Computed values

2H-SiGe / GGA-PBEsol / a-axis length: 3.899 Å / c lattice constant: 6.437 Å / calculated density: 3.947 g cm⁻³ / average nearest-neighbor distance: 2.392 Å / distance from germanium to the closest atom in its first coordination shell: 2.392 Å / longest Ge bond length in the first coordination shell: 2.409 Å
MnFeRh2 [P4/mmm, tetragonal] / PW91 / V/N: 13.8 Å³/atom
Ba2SrHf3O9 [Cmmm] / vdW-DF-cx (remark: doubtful) / hole conductivity effective mass (directional harmonic mean): 1.216 mₑ
MgBi2TiO6 [R3], -0.8% biaxial strain in the (0001) plane / PET-OMat-S (machine-learned potential) / energy relative to the unstrained structure: 1.516 meV atom⁻¹ / avg. in-plane stress (+ = tension): -2.340 GPa
ruthenium [P6_3/mmc, hexagonal] / GFN1-xTB (tight binding) / V/N: 14.1 Å³/atom
MgZnO2 [P3m1, trigonal], P = 10 GPa / GGA-PBE / a-axis length: 3.236 Å / c lattice constant: 5.045 Å / calculated density: 4.417 g cm⁻³ / average nearest-neighbor distance: 1.949 Å / distance from magnesium to the closest atom in its first coordination shell: 1.938 Å / longest Mg bond length in the first coordination shell: 1.957 Å
Al2TaNbO8 [Cm, monoclinic] / GGA-PBE / a-axis length: 12.27 Å / lattice parameter b: 3.805 Å / c lattice constant: 6.525 Å / calculated density: 5.219 g cm⁻³ / average nearest-neighbor distance: 1.877 Å / β (conventional cell): 107.7 deg
In2AlP2Sb [Imm2], +0.75% biaxial strain in the (100) plane / PET-OMAD-S (machine-learned potential) / frequency of the lowest Γ-point optical mode (negative values denote imaginary frequencies): 53.87 cm⁻¹
body-centered cubic silicon [Im-3m, cubic] / r²SCAN (remark: doubtful: it includes the strain energy of another functional's geometry) / ΔE relative to Pm-3m: 255.8 meV atom⁻¹
ZrTi3Si4 [Cc], +1.5% biaxial strain in the (001) plane / r²SCAN / electronic density of states near the Fermi level (within about 0.4 eV): 0.380 states/eV per atom / energy relative to the unstrained structure: 6.289 meV atom⁻¹ / avg. in-plane stress (+ = tension): 4.506 GPa
KCuVN2 [P-4m2, tetragonal] / WC / net magnetization: 0.17 Bohr magnetons per atom
InAl2P3 [Pmm2, orthorhombic] / r²SCAN / V/N: 22.1 Å³/atom
ZrSiC2 [R3m, rhombohedral], biaxially strained by +3.6% in the (0001) plane / GLLB-SC / theoretical electronic band gap: 2.34 eV
CuPt-type InGaP2 / GGA-PBE / V/N: 23.6 Å³/atom
strontium nitride hydride [R-3m, rhombohedral] / PW91 / theoretical electronic band gap: 1.81 eV
Mo2SiGe3 [Pm, monoclinic] / PET-OMat-S (machine-learned potential) / formation energy per atom: -0.16 eV atom⁻¹